[r2SCAN with HSE06 band edges] Li2Mg2(SO4)3 (Pbcn), Li vacancy (remark: further charges may be stable): full width at half maximum of the emission band at 300 K for electron capture at charge 0 = 0.88 eV